Simulation summary

Calculations on SrMnN₂ in Cmce with r2SCAN shifted to the HSE06 gap yield a RI (long-wavelength limit) of 3.52, an optical dielectric constant of 12.4, a refractive index n (λ = 589 nm) of 3.28, an optical birefringence (λ → ∞) of 1.161, an optical anisotropy Δn (589 nm) of 1.610 and an optical absorption edge at 1 μm⁻¹ (direct transitions only) of 1.18 eV. Calculations on RbFe(SO₄)₂ in P-3 with HSE yield a size of the largest magnetic moment inside any iron atomic sphere of 4.12 Bohr magnetons. With r2SCAN+rVV10, we obtain for Rb₂Na₂SeS in P4mm a rigidity modulus of 12.3 GPa, a Young's modulus of 31.5 GPa, a Poisson's ratio σ of 0.29, a mass density of 3.15 g/cm³, a bulk modulus of 24.4 GPa and a universal elastic anisotropy (A_U) of 0.48. With r²SCAN, we obtain for Ag5Al7 in Pm a resistivity–mean free path product along the worst axis of 15.2 ×10⁻¹⁶ Ω m². Calculations on IrPdCuGa in F-43m with r²SCAN yield an Ir 5d orbital occupancy per atom of 8.2, an Ir 5d-band center vs. E_F (occupied states) of -2.51 eV, a Pd 4d orbital occupancy per atom of 9.3, a Pd 4d-band center vs. E_F (occupied states) of -3.39 eV, a Cu 3d orbital occupancy per atom of 9.7 and a Cu 3d-band center vs. E_F (occupied states) of -2.50 eV. With r²SCAN, we obtain for Fe₂Ni₅Rh in Pbam an E_f of -0.14 eV atom⁻¹. Calculations on Sc₄Mn₂Cu₃C₃ in C2/c with r²SCAN yield a net magnetization of 0.00 Bohr magnetons per atom. Calculations on CaAg4Ga in F-43m with r²SCAN yield a reflectance (λ = 450 nm) of 65 %, a reflectance (λ = 550 nm) of 74 %, a reflectance (λ = 633 nm) of 71 % and a reflectance (λ = 650 nm) of 71 %. With r²SCAN, we obtain for Na₂GeTeS₄ in I-4 a DOS-weighted average of E − E_VBM over occupied Te 5p states of -2.63 eV, a S 3p orbital occupancy per atom of 4.7 and a DOS-weighted average of E − E_VBM over occupied S 3p states of -2.32 eV. Calculations on Li₂AgGe in R-3m with r²SCAN yield a volume-specific absorption cross-section σ_abs/V of a small sphere in H₂O (400–700 nm) of 25 μm²/μm³ and a volume-specific absorption cross-section σ_abs/V of a small sphere in H₂O (700–1350 nm) of 5.5 μm²/μm³. Calculations on RbTlTe₅ in Cm with r2SCAN+rVV10 yield an effective mass of holes in the b direction of 0.20 m_e, a valence-band hole effective mass at an angle of 4° to the reciprocal axis c* of 0.44 m_e and a hole effective mass m_h* at 4° from [100] of 0.74 m_e. With r²SCAN, we obtain for Ti₂NiRh₅ in Pbam a bulk modulus B of 246 GPa. With r²SCAN, we obtain for Mg14MnAl in P-6m2 a d_NN(Mg–Mg) of 3.07 angstrom, a shortest Mg–Mn bond length of 3.08 angstrom and a shortest Mg–Al bond length of 3.09 angstrom. With r2SCAN+U+rVV10, we obtain for FeSb₂F₈ in P-1 a ΔE to next VB (same spin) of 1.47 eV. Calculations on Sr₃CaAu in Cm with r²SCAN yield a computed energy band gap of 0.00 eV. With r2SCAN+rVV10, we obtain for Cs6AuBr2Cl3 in C2/m a valence-band separation E_v1 − E_v2 of 0.91 eV.